First-principles data

| compound | symmetry | case | theory | remark | result |
|---|---|---|---|---|---|
| CH₃CH(CH₃)OH* dissociation to CH₃CH(CH₂)OH* + H* on F/Ru(0001) with 11.8 F atoms/nm² | - | surface cell area 1.02 nm² | rev-vdW-DF2 | this method missed its lab check on clean surfaces' barriers; the barrier may be too high, as the path starts above the reactants' lowest state | activation barrier from the adsorbed reactant 1.44 eV; energy of the transition state less that on the clean surface, both relative to the gas 0.20 eV |
| substitutional Al replacing one N atom at a depth of 4.3 Å beneath the TiN(100) surface | - | - | r²SCAN+rVV10 on rescaled rev-vdW-DF2 geometries | the same calculation in rev-vdW-DF2 missed its lab check on pure metals; run without spin, though it may be magnetic | substitution energy (Al taken from solid Al, N returned to gaseous NH3 minus 3/2 H2) 8.60 eV |
| wurtzite aluminum nitride | P6₃mc | vacancy–Hf defect pair (V_N–Hf_Al), spin magnetic moments of 2 and 1 μB in charge states 0 and -1, respectively | DFT-r2SCAN | from an extrapolated curve; such barriers missed their lab check, and real ones can be far lower | classical capture barrier from the configuration-coordinate curves (electron capture at charge 0) 0.10 eV |
| rutile tin dioxide | P4₂/mnm | Sn-site Co, uncharged, spin moment 1 μB per defect, 1e20 defects per cm³ | HSE06 (partly with r²SCAN force constants) + T-matrix and Boltzmann transport | the same calculation in r2SCAN missed its lab check; leaves out scattering by the defect's spin or reorientation | lattice thermal conductivity at 300 K (perpendicular to c) 35.1 W/(m K); lattice thermal conductivity at 300 K (along c) 50.1 W/(m K) |
| borophosphosilicate glass with three B and two P to 14 Si (modelled as Si28B6P4O75) | - | reaction P=O + H2 → P(H)-OH of one molecule with one P=O bond, at one 1.46 Å bond picked for a low transition state, with the attacked P bonded to O at 1.46, O at 1.56, O at 1.57 and O at 1.58 Å, and the double bond's O to 1 P | r²SCAN+rVV10 | this method missed its lab check on reaction energies; the glass is a bond-switching model | free energy of reaction (each gas at 1 bar, 25 °C) 0.99 eV; free energy of reaction (each gas at 1 bar, 400 °C) 1.51 eV; free energy of reaction (each gas at 1 bar, 900 °C) 2.22 eV |
| bromine-modified germanium (100) (starting surface: clean, p(2×2) asymmetric dimers, amount added: 6.3 atoms/nm²) | - | recoil ejection of GeBr from the surface, individual trajectory after a 7.012 eV surface-normal kick toward the vacuum on GeBr as a whole, linked to the slab by 3 Ge–Ge bonds, its Ge located 2.18 Å below the uppermost atom, 1.28 nm² cell at 0 K | r²SCAN molecular dynamics | - | rise of the GeBr (at 17.18 fs) 0.500 Å; rise of the GeBr (at 39.28 fs) 1.08 Å; rise of the GeBr (at 60.11 fs) 1.53 Å; rise of the GeBr (at 88.26 fs) 2.06 Å; rise of the GeBr (at 118.31 fs) 2.55 Å; rise of the GeBr (at 154.31 fs) 3.06 Å |
| O dangling bond (backed by one Si) with added H near the interface of SiO2 on Si(001) under 1.5% biaxial compression | - | in the amorphous SiO₂, 5.4 Å away from interface 1 | DFT-HSE06 | one site in one model; a nearby site is lower; a lower state of another sort isn't counted; a lower structure may be missing; this method missed its lab check | passivation reaction energy (negative if exothermic) exchanging atoms with H2 molecules (Fermi level at mid-gap of Si) -2.49 eV |
| amorphous In-Ga mixed oxide with a molar In-to-Ga ratio of 1:2 | - | O atom (of a hydroxyl; neighbours Ga at 1.90 Å (which has 4 O), Ga at 1.94 Å (4 O); H at 0.979 Å; 0.98 Å from the defect) at interstitial H (charge +1; as a hydroxyl; nearest metals Ga at 2.4 Å, Ga at 2.4 Å, Ga at 3.0 Å, Ga at 3.1 Å and In at 3.4 Å), broadened by 1 eV, energy scale aligned to the experimental peak of ZnO | LAK with a full core hole on r²SCAN geometries | such values missed their lab check; a learned potential made the glass | onset of the O K-edge absorption (where the cross-section reaches 0.25 Mb) 534.59 eV; centroid of the O K-edge absorption (over 528 to 548 eV) 539.36 eV; peak energy of the O K-edge absorption (1st of 2 peaks) 536.8 eV; peak energy of the O K-edge absorption (2nd of 2 peaks) 544.0 eV |
| monoclinic gallium oxide | - | Ga-site Os, charge +1, spin 1, on the Ga site with 6 O at a mean 2.00 Å, about Cs symmetry, nucleus: Os with 6 O at 1.96 to 2.06 Å, part of the defect and with the most spin | DFT-HSE06 | transition-metal guests' couplings missed their lab check; the orbital term is left out, and may be large; the isotropic part lacks core polarization; in a test radical the isotropic part was over 25% off the all-electron value | axial ¹⁸⁹Os hyperfine coupling b (A∥ = a + 2b) 44.6 MHz |
| hexagonal zirconium (Zr) | P6₃/mmc | solute Sb atoms | PBEsol on r²SCAN geometries | the same calculation in r2SCAN missed its lab check on differences between solutes | equilibrium activation energy of diffusion by vacancies, from its most stable site 3.04 eV |
| amorphous-phase GeSe₂ | - | one H2 molecule, static geometry at the minimum-energy site of one simulation cell, centre 3.24 Å from the closest atom of the guest-free glass, closest contact H···Se = 3.01 Å | r²SCAN+rVV10 | a learned potential made the glass | harmonic wavenumber of the guest with the glass held still (highest mode) 4310 cm-1; harmonic wavenumber of the guest with the glass held still (2nd highest mode) 270 cm-1; harmonic wavenumber of the guest with the glass held still (3rd highest mode) 230 cm-1; harmonic wavenumber of the guest with the glass held still (4th highest mode) 210 cm-1; harmonic wavenumber of the guest with the glass held still (5th highest mode) 180 cm-1; harmonic wavenumber of the guest with the glass held still (6th highest mode) 150 cm-1 |
| wz-GaN:Zn,Sn with 25% Zn and 25% Sn as percentages of all cation sites | - | fully relaxed, single Ga₂₄Zn₁₂Sn₁₂N₄₈ SQS | r²SCAN+rVV10 | not checked against measurements; the gap is narrow, which makes responses unsure | longitudinal sound speed along c at open circuit 7.18 km/s |
| wurtzite gallium nitride | P6₃mc | Sc–Li defect pair (Sc_Ga–Li_Ga), spin magnetic moments of 3 and 2 μB in charge states +1 and 0, respectively | DFT-HSE06 | the same atoms are lower as another defect; the spin is unsure | mass-weighted displacement ΔQ between the charge states (+1/0) 1.81 amu^½ Å; largest displacement of an atom between the charge states (+1/0) 0.16 Å |
| bare Cu(111) | - | F atom (bonded to C; one of 3 alike) of intact adsorbed CF3I, coverage 1.14 per nm² | r²SCAN ΔSCF on r²SCAN+rVV10 geometries | not checked against measurements; a charge-transfer final state, so the main line may lie higher | core-level F 1s binding-energy shift (relative to F bonded to C in gaseous CF3I, after adding the adsorbate-free surface's work function) -2.20 eV; final-state (screening) part of the F 1s shift (relative to F bonded to C in gaseous CF3I, after adding the adsorbate-free surface's work function) -2.52 eV |
| non-crystalline Si₃N₄ with areal densities of 4.3 fluorine atoms/nm² and 4.3 NH groups/nm² | - | etch step (*N)SiF3 + HF(g) + HF(g) → *NH + HF(g) + SiF4(g) (HF breaking the last Si-N back bond, with a second HF as the proton's relay; once the site has reacted with 2 HF), Si site, reactant r(Si-F) = 1.57, 1.57, 1.58 Å and r(Si-N) = 1.68 Å, rupture of the 1.68 Å bond, A_cell = 1.16 nm² | RPBE//r²SCAN+rVV10 | not checked against measurements; a proton is already shared or passed in the adsorbed state; one patch of a glass that a learned potential made; one site of one small amorphous model; the reference surface relaxed to a lower form; the surface is metastable, as it has a lower form | co-adsorption energy of both molecules before reaction (negative if bound) -0.58 eV |
| lanthanum-doped ZrO₂ in the polar Pca2_1 phase, La on 6.25% of cation sites with compensating V_O on 1.56% of O sites | - | (001) layer, +1% biaxial strain, one quasi-random Zr₃₀La₂O₆₃ structure, lowest polarization-inversion path found with no constraint on the path, 32 formula units | r²SCAN+rVV10 | - | volume per cation site (at the transition state) 35.26 Å³; theoretical band gap (at the transition state) 3.9 eV |
| cubic BN (F-43m) doped with Be on 6.25% of the B sites (5.3×10²¹ cm⁻³) | - | periodically repeated neutral dopants, lattice constants fixed at the undoped r2SCAN values, no SOC | DFT-r2SCAN | not checked against measurements | band velocity relative to the undoped band's (corrected for the array's band folding, at the Fermi surface) 0.93; spectral weight kept by the unfolded band (at the Fermi surface) 84 %; share of the band on Be (at the Fermi surface) 3.9 %; share of the band on the replaced atom before doping (at the Fermi surface) 1.1 % |
| isolated slab with 6 metal-atom layers built from bulk P21/c Hf₀.₅Zr₀.₅O₂ in the (001) orientation | - | Hf–Zr plane-alternated film, 2×1 periodicity, bare, 1 Sr_Hf and 1 V_O per cell of area 53 Å², dopants in the middle layers | r²SCAN+rVV10 | not checked against measurements | mean change on doping in the bond vectors of cation layer 1 (counted from the face with the higher vacuum level before doping) 0.28 Å; mean change on doping in the bond vectors of cation layer 2 (counted from the face with the higher vacuum level before doping) 0.53 Å; mean change on doping in the bond vectors of cation layer 3 (counted from the face with the higher vacuum level before doping) 0.74 Å; mean change on doping in the bond vectors of cation layer 4 (counted from the face with the higher vacuum level before doping) 0.26 Å; mean change on doping in the bond vectors of cation layer 5 (counted from the face with the higher vacuum level before doping) 0.09 Å; mean change on doping in the bond vectors of cation layer 6 (counted from the face with the higher vacuum level before doping) 0.06 Å |
| bare Si(100) in the buckled-dimer p(2×2) phase | - | reaction SiH2(NHtBu)2 → SiH2(NHtBu)* + NHtBu* (dissociative adsorption), 1.18 nm² supercell | HSE06-D3(BJ)//r²SCAN+rVV10 | its k-points omit Γ, so the gap may be too wide | theoretical gap of the thin slab with its surface states (before the step) 0.80 eV; highest occupied level of the slab (before the step, relative to vacuum) -5.50 eV; lowest unoccupied level of the slab (before the step, relative to vacuum) -4.70 eV; theoretical gap of the thin slab with its surface states (with the products adsorbed) 0.96 eV |
| rutile germanium dioxide | P4₂/mnm | Ge-site Ir, charge-state-specific ground-state geometry | DD-r²SCAN | not checked against measurements | relaxation volume (charge -1, Fermi level at the valence band top) 6.8 Å³; relaxation volume (charge -1, Fermi level at the conduction band bottom) -1.5 Å³; slope of the formation energy with tensile biaxial strain in the (001) plane (charge -1, Fermi level at the valence band top) -103 meV/%; slope of the formation energy with tensile strain under uniaxial stress along [100] (charge -1, Fermi level at the valence band top) -27 meV/% |
| protonolysis reaction RuF₅(g) + HCOOH(g) → Ru(HCOO)F₄(g) + HF(g) | - | - | transition-state theory with Eckart tunneling on PW6B95-D3(BJ)//ωB97X-D3(BJ) | the same calculation in ωB97M-V missed its lab check on rates; overstated, as the saddle lies below the reactants | log10 of the rate constant in cm³ molecule⁻¹ s⁻¹ (100 °C, high-pressure limit) -9.5; log10 of the rate constant in cm³ molecule⁻¹ s⁻¹ (200 °C, high-pressure limit) -9.6; log10 of the rate constant in cm³ molecule⁻¹ s⁻¹ (300 °C, high-pressure limit) -10.2; log10 of the rate constant in cm³ molecule⁻¹ s⁻¹ (400 °C, high-pressure limit) -10.7 |
| SiH₃N(CH₃)₂ adsorbed on the Co/Si-terminated (100) surface of CoSi at an acetylacetonate precoverage of 2.6 nm⁻² | - | 1.56 nm² cell, acac: acetylacetonate | RPBE//rev-vdW-DF2 | the same calculation in rev-vdW-DF2 missed its lab check on clean surfaces; it may split as it lands | adsorption energy (negative if bound) 0.18 eV |
| amorphous-phase Sc₂O₃ | - | one Kr atom, lowest-energy site in one cell, centered 0.8 Å from the nearest atom of the pristine glass, shortest contact Kr–O 2.69 Å | r²SCAN on r²SCAN+rVV10 geometries | not checked against measurements; a learned potential made the glass; bonds of the glass change | solution energy (from the free gas, negative if bound) 3.24 eV |
| reaction Cu(dmap)2* → Cu(dmap)* + dmap* on Al-terminated θ-CuAl2(001) | - | dmap: 1-dimethylamino-2-propoxide | harmonic transition-state theory on r²SCAN+rVV10//rev-vdW-DF2 | the same calculation in rev-vdW-DF2 missed its lab check on barriers; a bond is so stretched that an adsorbate may be little more than its pieces | log10 of the forward rate constant in s⁻¹ (200 °C) 10.1; log10 of the forward rate constant in s⁻¹ (300 °C) 10.5; log10 of the forward rate constant in s⁻¹ (400 °C) 10.8 |